Computed values

Crystal; Space group; Theory; ΔE(VB1–VB2) [eV]
La₂Ti₂SiO₉; C2/m; r²SCAN; 0.00
Y₂HgO₄; C2/m; r²SCAN; 0.04